DFT results

According to DFT-LDA, BeBrCl in Ima2 (remark: doubtful: it includes the strain energy of another functional's geometry) has a formation energy referenced to the Ibam phases of BeCl2 and BeBr2 of 1.954 meV/atom.